* BaGeAs2O8 in C2/m: HSE06 volume per atom 14.2 Å^3/atom
* UCo₂Si₂ in Fmmm, orthorhombic: PET-OMat-S (machine-learned potential) volume per atom 14.4 Å^3/atom
* NbPdSi in Pnma, -1.2% biaxial strain in the (010) plane: GGA-PBEsol volume per atom 14.7 Å^3/atom
* Sr3ZrTi2O9 in Cmmm, at 6 GPa: PET-MAD-S 1.6 (machine-learned potential) volume per atom 12.3 Å^3/atom